DFT results

Calculations on Y2Se2Te in Immm (on the lattice of Sc2Se2Te) with HSE12 yield a theoretical electronic band gap of 1.52 eV.
With BEEF-vdW, we obtain for SrNiSnGe2 in I4mm a theoretical electronic band gap of 0.00 eV.
With GW (G₀W₀@r2SCAN), we obtain for monoclinic Cd$_{8}$S$_{6}$TeSe in Pm a theoretical electronic band gap of 1.93 eV.
Calculations on orthorhombic Ta$_{2}$NbN$_{3}$ in Ima2 with HSE06 hybrid DFT yield a theoretical electronic band gap of 0.00 eV.
Calculations on tetragonal Nb$_{3}$VMo$_{4}$ in P4/mmm with HSE06 hybrid DFT yield a theoretical electronic band gap of 0.00 eV.
Calculations on B2PSb in R3m with HSE06 hybrid DFT yield a theoretical electronic band gap of 0.85 eV.
With DFT-LDA, we obtain for orthorhombic ScInSnAl in Pmmm a theoretical electronic band gap of 0.00 eV.
Calculations on monoclinic Cs$_{2}$KRbAu$_{2}$P$_{2}$ in Pm with HSE06 hybrid DFT yield a theoretical electronic band gap of 1.43 eV.
Calculations on PbZn3Se3Te in R3m with HSE12 yield a theoretical electronic band gap of 0.79 eV.
Calculations on trigonal Ba$_{3}$CdTa$_{2}$O$_{9}$ in P$\bar{3}$m1 with evGW0@r2SCAN yield a theoretical electronic band gap of 5.53 eV.
With GW (G₀W₀@HSE06), we obtain for trigonal Pb$_{2}$GeSe$_{2}$Te in P3m1 a theoretical electronic band gap of 1.07 eV.
Calculations on tetragonal Hf$_{2}$Pd in I4/mcm with r2SCAN meta-GGA yield a theoretical electronic band gap of 0.00 eV.